DFT results

## gas-phase formation of Rh(SiH3)(CO)2 and SiH3Cl from RhCl(CO)2 and Si2H6 by silylation
r2SCAN-D4//ωB97X-D3(BJ) results
remark: not checked against measurements
enthalpy of reaction at 298 K: -48.4 kJ mol⁻¹

## the gas-phase reaction Al(CH2CHCH2)(N(CH3)2)2 → Al(CH2CHCH2)(N(CH3)2) + N(CH3)2
optB88-vdW//PBE0-D3(BJ) results
remark: not checked against measurements
reaction enthalpy at 298 K: 353.5 kJ mol⁻¹

## gas-phase reaction MoO2(acac)2 → MoO(acac)2 + O, acac: acetylacetonate
ωB97M-V//PBE0-D3(BJ) results
remark: not checked against measurements; unsure, as CCSD(T) disagrees; a ground state's spin is unsure
reaction enthalpy at 298 K: 485.7 kJ mol⁻¹

## gas-phase oxidative-addition pathway from Co(CO)2(NO) + NH3 to CoH(NH2)(CO)2(NO)
ωB97M-V//ωB97X-D3(BJ) results
remark: this method missed its lab check on transition metals' reaction enthalpies; spin-contaminated; a species has a lower, rearranged form; the path may end in a higher isomer of the product
enthalpy of reaction at 298 K: 90.7 kJ mol⁻¹
molar Gibbs energy change on reaction at 100 °C and a pressure of 1 bar: 144.1 kJ mol⁻¹
molar Gibbs energy change on reaction at 200 °C and a pressure of 1 bar: 158.2 kJ mol⁻¹
molar Gibbs energy change on reaction at 300 °C and a pressure of 1 bar: 171.9 kJ mol⁻¹
molar Gibbs energy change on reaction at 400 °C and a pressure of 1 bar: 185.3 kJ mol⁻¹

## the gas-phase reaction Ti(NMe2)4 → TiH(NMe2)3 + MeN=CH2
PBE0-D3(BJ) results
remark: not checked against measurements
reaction enthalpy at 298 K: 201.2 kJ mol⁻¹
molar reaction entropy Δ_rS_m at 298 K and 1 bar: 166 J/(mol K)

## gas-phase reaction HfI4 + Si(OH)2(OSiH3)2 → Hf(OSi(OH)(OSiH3)2)I3 + HI, second reactant: a molecular model of a geminal silanol; surface modeled: silica
PBE0-D3(BJ)//ωB97X-D3(BJ) results
remark: not checked against measurements; the new group bends back onto the metal, which a surface may not allow
enthalpy of reaction at 298 K: -22.8 kJ mol⁻¹

## the gas-phase reaction Ru(tmm)(CO)2 + Si(CH3)(OSiH3)3 → Ru(Si(OSiH3)3)(CH3)(tmm)(CO)2, second reactant: a molecular model of a methyl; surface modeled: a low-k organosilicate; tmm: trimethylenemethane
r2SCAN-D4//ωB97X-D3(BJ) results
remark: not checked against measurements; the pair has a much lower bound form, so the molecule may stay on the site instead
enthalpy of reaction at 298 K: -12.4 kJ mol⁻¹

## gas-phase oxidative-addition pathway from IrCl(CO)2 + SiH2Cl2 to Ir(SiH2Cl)Cl2(CO)2
CCSD(T)//ωB97X-D3(BJ) results
remark: the same calculation in ωB97M-V missed its lab check on transition metals' reaction enthalpies
enthalpy of reaction at 298 K: -74.5 kJ mol⁻¹

## gas-phase reaction Si(nPr)(NMe2)3 → SiH(NMe2)3 + propene
ωB97M(2)//PBE0-D3(BJ) results
remark: not checked against measurements
reaction enthalpy at 298 K: 118.3 kJ mol⁻¹

## gas-phase reaction ZnMe(NEtMe) → ZnMe(NHMe) + C2H4
ωB97M-V//PBE0-D3(BJ) results
remark: not checked against measurements
reaction enthalpy at 298 K: 81.8 kJ mol⁻¹
Gibbs energy change on reaction at 298 K and 1 bar: 31 kJ mol⁻¹
Gibbs energy change on reaction at 500 K and 1 bar: -5 kJ mol⁻¹
Gibbs energy change on reaction at 700 K and 1 bar: -39 kJ mol⁻¹

## bimolecular gas-phase exchange WOF4 + AlH(CH3)2 → WH(O)F3 + Al(CH3)2F
PBE0-D3(BJ)//ωB97X-D3(BJ) results
remark: not checked against measurements
enthalpy of reaction at 298 K: -60.5 kJ mol⁻¹

## gas-phase reaction AlBr3 + H2O → AlBr2(OH) + HBr
ωB97M-V//PBE0-D3(BJ) results
remark: not checked against measurements
reaction enthalpy at 298 K: 14.7 kJ mol⁻¹
Gibbs energy change on reaction at 298 K and 1 bar: 12 kJ mol⁻¹
Gibbs energy change on reaction at 500 K and 1 bar: 8 kJ mol⁻¹
Gibbs energy change on reaction at 700 K and 1 bar: 5 kJ mol⁻¹

## the gas-phase reaction NH3 → NH2 + H
r2SCAN-D4//PBE0-D3(BJ) results
remark: not checked against measurements
reaction enthalpy at 298 K: 430.3 kJ mol⁻¹

## the gas-phase reaction SiF3I → SiF3 + I
RPBE//PBE0-D3(BJ) results
reaction enthalpy at 298 K: 286.3 kJ mol⁻¹

## gas-phase reaction CoCp(CO)2 + Si(OH)(NH2)3 → Co(OSi(NH2)3)(CO)2 + CpH, second reactant: a molecular model of a silanol on nitride; surface modeled: silicon nitride
PBE0-D3(BJ)//ωB97X-D3(BJ) results
remark: not checked against measurements; the new group bends back onto the metal, which a surface may not allow; a ground state's spin is unsure
enthalpy of reaction at 298 K: 76.8 kJ mol⁻¹

## the gas-phase reaction TeF2 + H2O → TeF(OH) + HF
ωB97M(2)//PBE0-D3(BJ) results
remark: not checked against measurements
reaction enthalpy at 298 K: 2.8 kJ mol⁻¹